With EAM (force field), we obtain for omega-titanium a frequency of the lowest Γ-point optical mode (negative values denote imaginary frequencies) of -91.57 1/cm.